Computed values

rVV10 predicts that an ultrathin sheet of Br$_3$Sc in R$\bar{3}$ (4 layers) has a valence band maximum below the vacuum level of 7.20 eV.
HISS+SOC predicts that the (100) surface of Ca4BiTe2Br in I4/mmm (12.5 Å film) has a calculated minimum vertical band gap of 1.809 eV.
r2SCAN gives ScRhPt2 in C2/m an elastic-constant Debye temperature T$_D$ of 368.1 K.
PBEsol gives the (010) surface of YNbN2O in Pmc21 (18.5 Å film) an E$_{surf}$ of 0.90 J m-2.
PBEsol predicts that the (100) surface of LaNiAgSi2 in P4/nmm (8.3 Å film) has a mean density of states in a window of roughly ±0.2 eV centred on E$_F$ of 0.631 states/eV per atom.
r2SCAN predicts that a neutral missing Ca atom (V$_\text{Ca}$) (site 2 of 3) in AuCa$_5$Zn$_4$ in P4/mmm (40-atom cell, from the pure elements) (remark: doubtful) has an E$_f$ of 1.59 eV.
r2SCAN predicts that a FeTi$_2$(1 0 0) slab in I4/mmm (8.9 Å film) (remark: doubtful) has an E$_{surf}$ of 2.13 J m-2.
r2SCAN+rVV10 predicts that MoW$_2$ in Cmmm has a mean density of states in a window of roughly ±0.4 eV centred on E$_F$ of 0.460 states/eV per atom.
HSE06 predicts that Nb substituting for Co in CsCl-type CoSi in Pm-3m (6.25% Nb) has a mean density of states in a window of roughly ±0.4 eV centred on E$_F$ of 0.155 states/eV per atom and a spin polarization P close to the Fermi level of 30.82 %.
PET-OMat-S (machine-learned potential) predicts that CsMg$_4$P$_4$Rb$_3$ in I4mm has a v$_t$ (polycrystal) of 2.314 km/s and an elastic-constant Debye temperature T$_D$ of 249.8 K.
r2SCAN predicts that a neutral N-on-P antisite (N$_\text{P}$) (site 2 of 2) in In$_3$N$_2$P in R3 (24-atom cell) has an avg. 1NN radial relaxation around the defect (+ outward, − inward) of -0.261 Å and a maximum host-atom displacement of 0.357 Å.
PBEsol+DMFT predicts that AsNiSc$_2$ in Amm2 has a largest long-lived d-shell local moment in the paramagnetic state of 0.037 Bohr magnetons, a maximum short-time (τ = 0) d-shell moment of 1.019 Bohr magnetons and a mass enhancement factor of 1.068.